First-principles data

According to r2SCAN+rVV10 on rev-vdW-DF2 geometries, an ordered monolayer of the thiol C7H8S (R-SH → RS* + H*, R = benzyl, H* on a surface anion) on bare wurtzite ZnO(10-10) (2.98 molecules per nm², 1 per cell) (remark: not checked against measurements) has an energy change per molecule on reaction of the gas with the uncoated surface (negative if energy is released) of -2.49 eV.